DFT results

Al2Si2O7 (space group P21/c)
functional: MACE-MPA-0 (machine-learned potential)
formation energy: -3.03 eV per atom
expt.: Al2Si2O7 (metakaolinite): formation enthalpy -3.1481 eV/atom (298 K)

Mn2Au4Ni3 (space group C2/m)
functional: DFT-PBEsol
formation energy: 0.01 eV per atom

TiAlMo₁₂ intermetallic (space group P2/m), under 6 GPa
functional: DFT-PBEsol
volume: 14.9 Å³ per atom

PdIn₄ intermetallic (space group I4₁/a)
functional: DFT-PBEsol
formation energy: -0.23 eV per atom

Ca5Mg (space group C2/m)
functional: DFT-r2SCAN
formation energy: -0.01 eV per atom

carbon dioxide phase III
functional: PBEsol+D3
calculated smallest direct gap: 7.095 eV

beryllium iron silicide BeFeSi (space group I4mm)
functional: DFT-PBEsol
remark: doubtful: the gap is so narrow that the bands may be inverted
mean electron effective mass: 1.34 electron masses

In₄GeBi₂Te (space group I-42m), at the lattice parameters of In₄GeSb₂Te
functional: B1WC
remark: doubtful: the run may have ended in a false, metastable or unconverged electronic or spin state
calculated smallest direct gap: 0.282 eV

HgTe (mercury(II) telluride) (space group P6₃/mmc), under 4 GPa
functional: AM05
reflectance at 589 nm: 43.00 %
refractive index at 589 nm: 4.196
extinction coefficient at 589 nm: 1.565
refractive index at 193 nm: 1.277
extinction coefficient at 193 nm: 1.594
expt.: HgTe (F-43m) at ambient pressure: refractive index 3.7

scandium bismuth oxide ScBiO₄ (space group Cmmm), +1% (010) biaxial strain
functional: DFT-r2SCAN
onset of strong absorption (10 per μm): 2.410 eV
reflectance at 589 nm: 19.23 %
refractive index at 589 nm: 2.507

CaPbTl₂Se₂Br₂ (space group R3m), shear strain of +3.6% between the [0001] and [11-20] directions
functional: MGGAC
calculated band gap: 1.51 eV

Si₄CSn₂Ge (space group P1)
functional: PET-OMAD-S (machine-learned potential)
remark: doubtful: it relaxed to a cell whose proportions differ from the given one's by over 8%
formation energy: 0.31 eV per atom